DFT results

At the transition-state theory on optB88-vdW//r2SCAN+rVV10 level, the reaction Mo(CO)6 → Mo(CO)6* (between the inhibitors) at a full inhibitor layer of (dimethylamino)dimethyl(octyl)silane (bound by SiMe2(nOct)(NMe2) → SiC11H26N* + CH3*; 1.3 per nm²) on bare W(110) (1.48 nm² cell, gas at 10 Pa) (remark: not checked against measurements; from a constrained structure, not a true saddle; the inhibitors move aside, over an unknown barrier; the top may be a constrained point on the way into the layer; with estimated vibrations) shows an Ea(from adsorbed state, 250 °C) in the Arrhenius rate law of 0.73 eV, a log10 of the first-order rate constant for reaction of the adsorbed species, in s⁻¹, at 250 °C of 5.0, a base-10 logarithm of the reverse rate coefficient in s⁻¹ at 250 °C of -14.6 and a log10 of the reaction probability per impingement at T = 250 °C of -4.4.
According to rev-vdW-DF2//r2SCAN+rVV10, the reaction Mo(CO)6 → Mo(CO)5* + CO* at a full inhibitor layer of 1,3-dimethylimidazol-2-ylidene (bound by IMe → C5H7N2* + ½ H2; 3.4 per nm²) on clean TiN (100) facet (1.78 nm² cell) (remark: not checked against measurements; an unconfirmed saddle; its electronic state is in doubt) has an ETS relative to the separated reactants of -0.01 eV and an inhibitor-induced shift in transition-state energy (inhibited minus uninhibited surface, each at its best site) of 0.57 eV.
According to transition-state theory on rev-vdW-DF2//r2SCAN+rVV10, the reaction O-H* + RuCpEt(CO)2 → O-Ru(C5H5)(CO)2* + C2H6 (RuCpEt(CO)2 = dicarbonyl(cyclopentadienyl)(ethyl)ruthenium) at a full inhibitor layer of acetic acid (bound by AcOH + OH* → C2H3O2* + H2O; 3.4 per nm²), less one molecule per cell, on amorphous SiO2 with 4.1 OH per nm² (1.45 nm² cell, gas at 10 Pa) (remark: not checked against measurements; one patch of a glass that a learned potential made; the slab has a lower form; with estimated vibrations) has a log10 of the site-normalized net reaction rate in s⁻¹ at 150 °C, with competing channels neglected of -12.1, a log10 of the site-normalized net reaction rate in s⁻¹ at 250 °C, with competing channels neglected of -10.0 and a log10 of the site-normalized net reaction rate in s⁻¹ at 350 °C, with competing channels neglected of -8.6.
At the transition-state theory on ωB97M-V//r2SCAN+rVV10 level, HfCl4 adsorbed on a full inhibitor layer of 1,2-ethanedithiol (bound by ethanedithiol + OH* → C2H5S2* + H2O; 3.3 per nm²), less one molecule per cell, on a-HfO2 slab with 6.7 surface OH per nm² (1.19 nm² cell) (remark: not checked against measurements; one patch of a glass that a learned potential made; with estimated vibrations) shows an Arrhenius desorption activation energy of the intact molecule at 250 °C of 1.56 eV, a log10(k_des/s⁻¹) for molecular desorption at 150 °C of -1.0, a log10(k_des/s⁻¹) for molecular desorption at 250 °C of 2.6 and a log10(k_des/s⁻¹) for molecular desorption at 350 °C of 5.0.
According to transition-state theory on r2SCAN+rVV10, the reaction Hf(NMe2)4 → Hf(NMe2)3* + NMe2* (Hf(NMe2)4 = tetrakis(dimethylamido)hafnium) at a full inhibitor layer of aniline (bound by aniline → C6H6N* + ½ H2; 3.9 per nm²), less one molecule per cell, on pristine Cu(100) (1.01 nm² cell, gas at 10 Pa) (remark: not checked against measurements; with estimated vibrations) has a log10 of the frequency factor for reaction of the adsorbed molecule in s⁻¹ at 250 °C of 9.9 and a log10 of the first-order rate constant for reaction of the adsorbed species, in s⁻¹, at 250 °C of -5.1.
According to rev-vdW-DF2//r2SCAN+rVV10, the reaction [C3H4F3S]* + Ru(EtCp)2 → EtCp* + [C3H4F3S]Ru(EtCp) (Ru(EtCp)2 = bis(ethylcyclopentadienyl)ruthenium) at a full inhibitor layer of CF3C2H4SH (bound by CF3C2H4SH → C3H4SF3* + ½ H2; 5.7 per nm²), less one molecule per cell, on pristine Ru(0001) (1.57 nm² cell) (remark: not checked against measurements; an inhibitor lifts off the surface, over an unknown barrier; includes a rearrangement of the surface; the reference layer relaxed to a lower form; the top may be a constrained point on the way into the layer) has an ETS relative to the separated reactants of 3.74 eV.
At the transition-state theory on HSE06-D3(BJ)//r2SCAN+rVV10 level, the reaction O-[C8H11O2Si]* + MoCl5 → O-MoCl4* + [C8H11O2Si]Cl at a full inhibitor layer of trimethoxy(phenyl)silane (bound by SiPh(OMe)3 + H* → SiC8H11O2* + CH4O; 1.8 per nm²) on a-Al2O3 slab with 7.2 surface OH per nm² (1.11 nm² cell, gas at 10 Pa) (remark: not checked against measurements; a product has no bond to the surface, and might desorb; an unconfirmed saddle; one patch of a glass that a learned potential made; the slab has a lower form; with estimated vibrations) shows a base-10 logarithm of the reverse rate coefficient in s⁻¹ at 400 °C of 3.4.